ScTiAg4 in P4/mmm; HSE12; density of states within about 0.2 eV of the Fermi energy 0.262 states/eV per atom; DOS spin polarization near E_F -0.23 %; maximum site-projected spin moment 1.035 μ_B
inverse Heusler Fe2CoAl(110), 8.0 Å thick; PBEsol; density of states within about 0.2 eV of the Fermi energy 0.903 states/eV per atom; DOS spin polarization near E_F -42.92 %; maximum site-projected spin moment 2.565 μ_B
Ba-Pt-Ga compound BaPt2Ga2 in P4/nmm, No. 129, (100)-oriented surface, 8.9 Å thick; LDA; density of states within about 0.2 eV of the Fermi energy 0.448 states/eV per atom
Ru4RhPt3 in P4mm; PBEsol; density of states within about 0.2 eV of the Fermi energy 1.104 states/eV per atom; G_VRH 164.5 GPa; Hill-averaged Young's modulus 419.8 GPa; elastic stiffness c11 580.9 GPa; elastic stiffness c12 137.3 GPa; elastic stiffness c13 224.1 GPa
Pd-Au-Bi compound Pd5Au4Bi in P4/mmm, No. 123, (110)-oriented surface, 7.1 Å thick; HISS; density of states within about 0.2 eV of the Fermi energy 0.316 states/eV per atom
Sc-Nb-Co compound Sc4NbCo5 in P4/mmm, No. 123, (110)-oriented surface, 8.7 Å thick; r2SCAN+rVV10; density of states within about 0.2 eV of the Fermi energy 0.625 states/eV per atom; DOS spin polarization near E_F -6.54 %; maximum site-projected spin moment 1.425 μ_B
ordered TaW0.8Mo0.2 in P4/mmm, No. 123; HSE06; density of states within about 0.2 eV of the Fermi energy 0.624 states/eV per atom
Mg-Pt-Ga compound Mg4Pt2Ga3 in C2/m, No. 12; r2SCAN; density of states within about 0.2 eV of the Fermi energy 0.238 states/eV per atom